First-principles data

Task: estimate the r²SCAN+rVV10 on rev-vdW-DF2 geometries result for an ordered monolayer of the phosphonic acid C4H11O3P (R-PO(OH)2 → RPO3H* + ½ H2, R = butyl) on (111) face of bare aluminum (3.63 molecules per nm², 1 per cell) (remark: not checked against measurements).
Answer: work function of the surface without the monolayer 4.17 eV

Q: What does rev-vdW-DF2 give for an ordered monolayer of the carboxylic acid C19H38O2 (R-COOH → RCOO* + ½ H2, R = octadecyl) on (110) face of bare copper (4.46 molecules per nm², 2 per cell) (remark: not checked against measurements)?
A: The work function of the surface without the monolayer is 4.72 eV.

Q: What does BEEF-vdW on rev-vdW-DF2 geometries give for an ordered monolayer of the thiol C12H10S (R-SH → RS* + ½ H2, R = biphenyl-4-yl) on (111) face of bare iridium (3.93 molecules per nm², 2 per cell) (remark: not checked against measurements)?
A: The work function of the surface without the monolayer is 5.73 eV.

Q: What does optB88-vdW on rev-vdW-DF2 geometries give for an ordered monolayer of the carboxylic acid C13H26O2 (R-COOH → RCOO* + ½ H2, R = dodecyl) on bare NiAl(110) (3.46 molecules per nm², 2 per cell) (remark: not checked against measurements; noisy by about 0.05 eV)?
A: The work function of the surface without the monolayer is 4.88 eV.

Task: estimate the optB88-vdW on rev-vdW-DF2 geometries result for an ordered monolayer of the sulfonic acid C8H18O3S (R-SO3H → RSO3* + ½ H2, R = octyl) on bare Ag(111) (3.97 molecules per nm², 2 per cell) (remark: not checked against measurements; noisy by about 0.05 eV).
Answer: work function of the surface without the monolayer 4.81 eV

Q: What does r²SCAN+rVV10 on rev-vdW-DF2 geometries give for an ordered monolayer of the carboxylic acid C19H38O2 (R-COOH → RCOO* + ½ H2, R = octadecyl) on uncoated θ-TaN(0001) whose outermost layer is Ta (5.38 molecules per nm², 2 per cell) (remark: not checked against measurements)?
A: The work function of the surface without the monolayer is 5.24 eV.

Task: estimate the optB88-vdW on rev-vdW-DF2 geometries result for an ordered monolayer of the sulfonic acid C12H26O3S (R-SO3H → RSO3* + ½ H2, R = dodecyl) on bare RuAl(110) (3.99 molecules per nm², 1 per cell) (remark: not checked against measurements; r2SCAN+rVV10's magnetism here may be an artefact; noisy by about 0.05 eV).
Answer: work function of the surface without the monolayer 4.92 eV

Q: What does optB88-vdW on rev-vdW-DF2 geometries give for an ordered monolayer of the sulfonic acid C12H26O3S (R-SO3H → RSO3* + H*, R = dodecyl, H* on a surface anion) on adsorbate-free RuO<sub>2</sub>(110) (3.4 molecules per nm², 2 per cell) (remark: not checked against measurements; r2SCAN+rVV10's magnetism here may be an artefact; noisy by about 0.05 eV)?
A: The work function of the surface without the monolayer is 5.76 eV.

Q: What does optB88-vdW on rev-vdW-DF2 geometries give for an ordered monolayer of the carboxylic acid C5H10O2 (R-COOH → RCOO* + ½ H2, R = butyl) on (111) face of bare platinum (5 molecules per nm², 1 per cell) (remark: not checked against measurements; noisy by about 0.05 eV)?
A: The work function of the surface without the monolayer is 5.99 eV.

Q: What does optB88-vdW on rev-vdW-DF2 geometries give for an ordered monolayer of the phosphonic acid C4H11O3P (R-PO(OH)2 → RPO3H* + ½ H2, R = butyl) on (111) face of bare rhodium (3.22 molecules per nm², 1 per cell) (remark: not checked against measurements; noisy by about 0.05 eV)?
A: The work function of the surface without the monolayer is 5.46 eV.

Q: What does optB88-vdW on rev-vdW-DF2 geometries give for an ordered monolayer of the carboxylic acid C13H10O2 (R-COOH → RCOO* + ½ H2, R = biphenyl-4-yl) on bare Ta(110) (3.72 molecules per nm², 2 per cell) (remark: not checked against measurements; noisy by about 0.05 eV)?
A: The work function of the surface without the monolayer is 4.99 eV.